First-principles data

hcp Ag [P63/mmc], Nb substituting for Ag, 2.78% Nb; LDA; density of states within about 0.4 eV of the Fermi level: 0.391 states/eV per atom
TaCo2Cu [Fm-3m], Sc substituting for Ta, 1 in 8; LDA (remark: doubtful: the average over energy may be far from the value at the Fermi level itself, and can even change the other way); density of states within about 0.4 eV of the Fermi level: 0.747 states/eV per atom
AlB2, (11-20)-oriented film, approx. thickness 8 Å, Sc instead of the outermost Al; MS-PBEl; work function: 3.68 eV
Pd4Au(0 0 1) [Immm, orthorhombic], 13.9 Å thick; optPBE-vdW; density of states within about 0.2 eV of the Fermi level: 1.954 states/eV per atom